Simulation summary

crystal  space group  system  functional  remark  result
the aqueous cleavage of the Si-N bond of SiF3-N(SiH3)2 (a cluster model of silicon nitride) by water (helped by NH4⁺)  -  3 further explicit waters, etchant at 1 mol/L, associative path  r2SCAN-D4/SMD//B3LYP-D4  this method missed its lab check  Gibbs free energy of the reactant complex relative to the separated reactants at 25 °C 29.0 kJ mol⁻¹; Gibbs free energy of the first transition state (Si-O bond formation) relative to the separated reactants at 25 °C 38.5 kJ mol⁻¹; Gibbs energy change from the separated reactants to the first intermediate (adduct) at 25 °C 11.8 kJ mol⁻¹; relative free energy at 25 °C of the adduct formed as the second intermediate, with the sum of the isolated reactants set to zero 9.2 kJ mol⁻¹; relative Gibbs energy of the third transition state (hydrogen transfer, 25 °C, separated reactants = 0) 29.0 kJ mol⁻¹; ΔG(separated reactants → adduct IM3) at 25 °C 12.3 kJ mol⁻¹
Cu6 cluster adsorbed on clean RuO2(110)  -  lowest-energy structure found, unreacted with the surface  r2SCAN+rVV10  this method missed its lab check; the slab's magnetism may be an artefact  cluster binding energy per atom vs. separated adatoms on the surface (positive = bound) 0.99 eV; energy cost of splitting off one atom as an isolated adatom 0.84 eV; formation energy per atom with respect to bulk metal 0.69 eV; cluster binding energy per atom with respect to atoms in vacuum (> 0 if bound) 3.45 eV; splitting energy into 4-atom + 2-atom adsorbed clusters 0.59 eV; splitting energy into 3-atom + 3-atom adsorbed clusters 1.21 eV
oxygen vacancy in low-density amorphous InGaZnO4 (4.75 g/cm³)  -  structure 1, 168 atoms per cell  DD-PBE0  a learned potential made the glass; not checked against measurements  EC − ε(+2/0) with each charge state at its lowest-energy site 0.93 eV
isolated Na⁰–Os⁰ atom pair  -  lowest electronic state found, head-on collision, vs. center-of-mass energy  scalar-relativistic ωB97M-V  not checked against measurements  distance of closest approach at 300 eV 0.751 Å; distance of closest approach at 1000 eV 0.532 Å; distance of closest approach at 3000 eV 0.3662 Å
an S vacancy near the interface of amorphous SiO2 on monolayer MoS2  -  1.5 Å into the monolayer MoS2 from interface 2, at a site bonded to 3 Mo  HISS  one site in one model; a nearby site is lower; the defect moves or rebonds away from this site; not converged with the cell's size; a broken-symmetry spin state; the same calculation in HSE06 missed its lab check  effective correlation energy U_eff at charge state 0 1.00 eV; effective correlation energy U_eff at charge state -1 0.90 eV
self-standing TiO2(100) film of 6 cationic layers derived from the bulk brookite structure  -  H2O adsorbed on both surfaces at 3 per 28 Å² each, indexed to lattice parameters 9.2, 5.4 and 5.1 Å  r2SCAN+rVV10  this method missed its lab check  surface energy γ (mean of both faces, relative to the crystal and free H2O at 0 K) -0.58 J/m²; reaction energy per H2O taken up by the bare film (negative if exothermic) -1.135 eV
an isolated pair of neutral Si and Tl atoms  -  lowest electronic state found  scalar-relativistic r2SCAN  -  energy of the next electron configuration found above the lowest at 2 Å separation 0.09 eV; energy of the next electron configuration found above the lowest at 2.2 Å separation 0.60 eV
gaseous IrI4⁻  -  anion of: iridium tetraiodide  ωB97M-V//ωB97X-D3(BJ)  a ground state's spin is unsure  2S+1 (ground state) 3
gaseous SiCpH2⁻  -  singlet, rearranged, anion of: (cyclopentadienyl)dihydridosilicon  ωB97X-D3(BJ)  -  distance between the closest pair of silicon and carbon atoms 2.071 Å; distance between the closest pair of silicon and hydrogen atoms 1.547 Å
pristine molybdenum (110) substrate  -  surface Mo atom (bonded to 10 Mo, and to Ti of the adsorbate; level with the adsorbate-free surface's top heavy atom; one of 2 alike) beside the adsorbed product of the step TiCl2* → TiCl* + Cl* (earlier: TiCl4 dissociates at its bond to Cl, then the fragment gives Cl to the face), at a coverage of 0.89/nm²  r2SCAN+rVV10  the product may have lower forms  shortest Mo-Mo bond distance 2.66 Å; largest bonded Mo–Mo distance 3.16 Å; surface–adsorbate Mo–Ti bond length 2.54 Å
wurtzite ZnO  -  V_Zn, charge +1, spin 3/2, about C3v symmetry, nucleus: O with 3 Zn at 2.00 to 2.01 Å, with the most spin, mean of 3 alike  DFT-HSE06  -  principal component of A(¹⁷O) with the smallest absolute value 23.5 MHz; intermediate-magnitude principal value of the ¹⁷O hyperfine tensor 23.5 MHz; principal component of A(¹⁷O) with the largest absolute value -100 MHz; core correction A1c to the ¹⁷O Fermi-contact hyperfine coupling 35.6 MHz
MeOH adsorbed on bare monoclinic HfO2(-111)  -  molecularly adsorbed at 0.76 per nm²  r2SCAN+rVV10  -  slab deformation energy 0.48 eV; ΔE_def of the adsorbate 0.22 eV; interaction energy between the deformed adsorbate and the deformed surface -2.24 eV; non-local van der Waals contribution to the adsorption energy -0.24 eV; ΔZPVE upon adsorption 0.04 eV; top harmonic vibrational wavenumber of the adsorbate 3137 cm-1
bare Ru(0001)  -  tricarbonyl(2,3-dimethylbutadiene)ruthenium adsorbed on a full inhibitor layer of butanal (bound by butanal → C4H7O* + ½ H2; 3.8 per nm²), less one molecule per cell,, 1.57 nm² cell  optB88-vdW//r2SCAN+rVV10  not checked against measurements; it binds more strongly between the inhibitors  E_ads of the molecule (negative = bound) -0.70 eV
β-Si3N4  P6_3/m  As_Si, spin-polarized, total moment 1 μB at charge state -2 and 0 μB at charge state -3  HISS  it has rearranged away from the named sites; one charge is never the lowest (negative U); such values missed their lab check  relaxation energy in charge state -2, from the equilibrium geometry of charge state -3 1.26 eV; mean number of phonons emitted (Huang–Rhys factor) on relaxing in charge state -2 from the charge -3 geometry 31; 1D effective phonon energy ħΩ, charge -2, -2/-3 CCD 36 meV; relaxation energy in charge state -3, from the equilibrium geometry of charge state -2 1.17 eV; mean number of phonons emitted (Huang–Rhys factor) on relaxing in charge state -3 from the charge -2 geometry 29; 1D effective phonon energy ħΩ, charge -3, -2/-3 CCD 35 meV
amorphous 1:3:2 indium-gallium-zinc oxide  -  O atom (neighbours Ga at 1.82 Å (which has 4 O), Ga at 1.86 Å (5 O), In at 2.25 Å (6 O)), non-defective cell, melt-quench realization 1, spectrum broadened by 1 eV, photon energies calibrated using the experimental ZnO peak  r2SCAN with half a core hole  such values missed their lab check; a learned potential made the glass  oxygen K-edge XAS onset (0.25 Mb cross-section threshold) 532.44 eV; centroid energy of the O K-edge absorption spectrum between 528 and 548 eV 538.83 eV; O K-edge XAS peak position (1st of 4 peaks) 535.8 eV; O K-edge absorption peak energy (2nd of 4 peaks) 537.8 eV; O K-edge absorption peak energy (3rd of 4 peaks) 540.5 eV; position of the 4th of 4 absorption peaks at the O K edge 544.7 eV
amorphous In-Ga-O with In:Ga = 1:1  -  In atom (bonded to 6 O; 4.00 Å from the defect) at an O vacancy holding one H (charge -1; as H on metal; the missing O was bonded to 2 In and 1 Ga; nearest metals In at 1.8 Å, In at 2.1 Å, Ga at 2.1 Å, In at 3.7 Å and Ga at 3.7 Å)  DFT-r2SCAN  such values missed their lab check, which had only other elements; a learned potential made the glass; metals trap two of the electrons, and in HSE06 such forms are almost never as stable as charge +1; the sign means little, as η is near 1  C_Q(¹¹⁵In) 143 MHz; quadrupolar asymmetry 0.99
amorphous In-Zn oxide (In:Zn = 1:1)  -  O atom (bonded to 2 In and 2 Zn; 3.34 Å from the defect) at interstitial H (charge -1; as a hydroxyl; nearest metals In at 2.6 Å, Zn at 2.6 Å, In at 2.6 Å, Zn at 2.7 Å and In at 2.9 Å)  DFT-r2SCAN  such values missed their lab check; a learned potential made the glass; it may ionize in a larger cell; metals trap two of the electrons, and in HSE06 such forms are almost never as stable as charge +1  ¹⁷O QCC (C_Q) 1.11 MHz; quadrupolar asymmetry 0.72
aqueous cleavage of the Si-O bond of SiH2(OH)-OSiH3 (a cluster model of hydrogen silsesquioxane) by acid hydrolysis with H3O⁺  -  3 additional explicit water molecules, 1 M etchant, associative mechanism  ωB97M-V/SMD//B3LYP-D4  this method missed its lab check; probably too high, as the hydronium must stay beside the bond  gas-phase electronic energy component of the Gibbs free energy of activation at 25 °C -20.1 kJ mol⁻¹; implicit solvation term in ΔG‡ (25 °C) 33.8 kJ mol⁻¹; ZPE part of the Gibbs barrier (25 °C) 11.8 kJ mol⁻¹; thermal enthalpy part of the Gibbs energy barrier at 25 °C -2.5 kJ mol⁻¹; entropic contribution (−TΔS‡) to the Gibbs free energy of activation at 25 °C 56.4 kJ mol⁻¹
the aqueous equilibrium [Co(H2O)6]²⁺ + NH3 ⇌ [Co(NH3)(H2O)5]²⁺ + H2O  -  -  PBE0-D3(BJ)/SMD//B3LYP-D4 with no outer waters  the same calculation in ωB97M-V/SMD missed its lab check; the method's mean absolute error on like measurements is 8.8 log units  binding constant expressed as log10 K at 25 °C 5.5
H at the Σ13 (431)[-111] STGB in fcc Cu  -  most energetically favourable interstice, solute density of one atom per 0.98 nm²  DFT-r2SCAN  this method missed its lab check  segregation energy relative to an interstitial site in bulk Cu (negative = favorable segregation) -0.20 eV
amorphous 1:1:4 indium-gallium-zinc oxide  -  O atom (bonded to 1 Ga and 2 Zn; to 1 Ga and 3 Zn without the defect; 3.29 Å from the defect) at interstitial H (charge -1; as H on metal; nearest metals In at 1.8 Å, Ga at 2.4 Å, Zn at 2.6 Å, Zn at 2.7 Å and Ga at 3.3 Å)  LAK on r2SCAN geometries  such values missed their lab check; a learned potential made the glass; usually not the lowest form at this charge  ¹⁷O QCC (C_Q) 2.75 MHz
diamond cubic Si  Fd-3m  Ag on Si's site  DFT-r2SCAN  this charge state isn't settled; may be far off, from a poor partition  QTAIM charge of the Ag atom with the defect in the -1 charge state -0.60 e
cyclo-C(CCH2)CHCHCHCH adsorbed on the Al/Ir-terminated IrAl(110) surface  -  -  r2SCAN+rVV10//rev-vdW-DF2  the same calculation in rev-vdW-DF2 missed its lab check  E_ads (negative if bound) -3.54 eV; E_f (vs. CH4(g), H2(g)) 7.87 eV
amorphous In-Ga-O (In:Ga = 2:1)  -  -  HISS  a learned potential made the glass; larger cells give narrower gaps  calculated band gap including tail states 3.40 eV